At the RPBE on rescaled r²SCAN geometries level, the Si-S complex formed by replacing two Cu atoms with one Si and one S in Cu [Fm-3m] (supercell of 108 sites, relaxed pair distance 5.24 Å, unrelaxed 5.05 Å, 1 shared host neighbour) (remark: the same calculation in r2SCAN missed its lab check on indium's pairs in Cu and Ag) shows an E$_b$ (positive if bound) of 0.001 eV.

According to RPBE on r²SCAN+rVV10 geometries, a single Ru atom on freestanding graphene with a double vacancy (remark: the same calculation in r2SCAN+rVV10 missed its lab check) has an E$_{sheet}$ + E$_{free}$ atom − E$_{sheet}$+atom at the most stable site of 6.54 eV, a penetration transition-state energy vs. free atom of -4.89 eV, an energy at the most stable site relative to an adatom on the pristine sheet of -5.62 eV and a transition-state energy for passing through the sheet, relative to an adatom on the pristine sheet of -3.97 eV.

At the RPBE on r²SCAN+rVV10 geometries level, single Bi atom on a freestanding h-BN sheet, one layer thick, with one B atom removed (remark: the same calculation in r2SCAN+rVV10 missed its lab check) shows an E$_{sheet}$ + E$_{free}$ atom − E$_{sheet}$+atom at the most stable site of 6.69 eV and an energy at the most stable site relative to an adatom on the pristine sheet of -6.80 eV.

At the RPBE on r²SCAN+rVV10 geometries level, free-standing monolayer 1H-MoS$_2$ with one Nb_Mo substitutional defect and one adsorbed Pt atom (remark: the same calculation in r2SCAN+rVV10 missed its lab check) shows an E$_{sheet}$ + E$_{free}$ atom − E$_{sheet}$+atom at the most stable site of 2.55 eV, a penetration transition-state energy vs. free atom of 1.78 eV, an energy at the most stable site relative to an adatom on the pristine sheet of -0.42 eV and a transition-state energy for passing through the sheet, relative to an adatom on the pristine sheet of 3.92 eV.

According to r2SCAN meta-GGA, the Mo_Al-H_i pair in Al [Fm-3m] (supercell of 108 sites, pair distance 4.35 Å, 1 shared host neighbour, H with 4 neighbouring Al) (remark: not checked against measurements; may not be converged with the k-mesh) has an E$_b$ (positive if bound) of -0.022 eV.

According to HSE06+rVV10 on r²SCAN+rVV10 geometries, Mo adatom on a free-standing 1H-MoS$_2$ monolayer with a V_S2 column vacancy (top and bottom S of the same column missing) (remark: the same calculation in r2SCAN+rVV10 missed its lab check) has an E$_{sheet}$ + E$_{free}$ atom − E$_{sheet}$+atom at the most stable site of 3.79 eV, a penetration transition-state energy vs. free atom of -1.17 eV, an energy at the most stable site relative to an adatom on the pristine sheet of -2.58 eV and a transition-state energy for passing through the sheet, relative to an adatom on the pristine sheet of 0.04 eV.

According to RPBE on r²SCAN+rVV10 geometries, a single W adatom on suspended graphene with a tetravacancy made by removing one C atom and its three neighbours, each of its 6 edge atoms terminated by one H (remark: the same calculation in r2SCAN+rVV10 missed its lab check; a lower state that displaces an atom of the sheet isn't counted) has an E$_{sheet}$ + E$_{free}$ atom − E$_{sheet}$+atom at the most stable site of 1.91 eV and an energy at the most stable site relative to an adatom on the pristine sheet of -1.86 eV.

According to r²SCAN+rVV10, single Mn atom on S-deficient freestanding monolayer 1T-HfS$_2$, one S atom removed from the top surface (remark: this method missed its lab check) has an E$_{sheet}$ + E$_{free}$ atom − E$_{sheet}$+atom at the most stable site of 2.77 eV, a penetration transition-state energy vs. free atom of -0.52 eV, an energy at the most stable site relative to bulk Mn of 0.68 eV, a ΔE$_{TS}$ for passing through the sheet (ref. bulk Mn) of 2.94 eV, an energy at the most stable site relative to an adatom on the pristine sheet of -0.45 eV and a transition-state energy for passing through the sheet, relative to an adatom on the pristine sheet of 1.80 eV.

According to rev-vdW-DF2 on r²SCAN+rVV10 geometries, Ru/1H-WS$_2$ free-standing monolayer with a four-S vacancy cluster made of two adjacent empty columns (one Ru atom) (remark: the same calculation in r2SCAN+rVV10 missed its lab check) has an E$_{sheet}$ + E$_{free}$ atom − E$_{sheet}$+atom at the most stable site of 5.15 eV, a penetration transition-state energy vs. free atom of -3.47 eV, an energy at the most stable site relative to an adatom on the pristine sheet of -2.28 eV and a transition-state energy for passing through the sheet, relative to an adatom on the pristine sheet of -0.60 eV.

According to r2SCAN meta-GGA, the C-N interstitial pair in Ir [Fm-3m] (supercell size: 108 sites) (remark: not checked against measurements; may not be converged with the cell's size) has a maximum binding energy among the configurations examined (attraction positive) of 0.053 eV.

According to r²SCAN+rVV10, single Sn atom on Se-deficient freestanding monolayer 1T-PtSe$_2$, one Se atom removed from the top surface (remark: this method missed its lab check; may not be converged) has an E$_{sheet}$ + E$_{free}$ atom − E$_{sheet}$+atom at the most stable site of 4.07 eV, a penetration transition-state energy vs. free atom of -2.28 eV, an energy at the most stable site relative to bulk Sn of -0.68 eV, a ΔE$_{TS}$ for passing through the sheet (ref. bulk Sn) of 1.11 eV, an energy at the most stable site relative to an adatom on the pristine sheet of -2.45 eV and a transition-state energy for passing through the sheet, relative to an adatom on the pristine sheet of -0.66 eV.

According to rev-vdW-DF2 on r²SCAN+rVV10 geometries, single Bi atom on unsupported 1H-phase WS$_2$ monolayer with a pore left by removing one W and its full shell of six S (remark: the same calculation in r2SCAN+rVV10 missed its lab check; the empty opening is metastable) has an E$_{sheet}$ + E$_{free}$ atom − E$_{sheet}$+atom at the most stable site of 6.76 eV and an energy at the most stable site relative to an adatom on the pristine sheet of -6.43 eV.